Calculated properties

Task: estimate the PBEsol result for Al4Co6NbTa in I4/mmm, no. 139 (-0.75% biaxial strain parallel to (001)).
Answer: density of states within about 0.4 eV of the Fermi energy 0.563 states/eV per atom, total energy per atom referenced to zero strain 1.520 meV/atom and mean in-plane stress σ∥ (positive = tensile) -2.745 GPa

Q: What does HSE06 give for Al3Mo2Ru in P6_3/mmc, no. 194 (in the unit cell of Nb2RuAl3)?
A: The density of states within about 0.4 eV of the Fermi energy is 0.453 states/eV per atom.

Task: estimate the r2SCAN+rVV10 result for Au2NiPt in P2/m, no. 10.
Answer: density of states within about 0.4 eV of the Fermi energy 0.652 states/eV per atom, degree of spin polarisation around EF -49.57 %, maximum atom-resolved spin moment 0.969 μB and mixing energy relative to PtAu and NiAu in the R-3m structure -19.16 meV/atom

Task: estimate the OFR2 result for Al6Co3NiTi2 in I4mm, no. 107 (external pressure of 1.5 GPa).
Answer: density of states within about 0.4 eV of the Fermi energy 0.605 states/eV per atom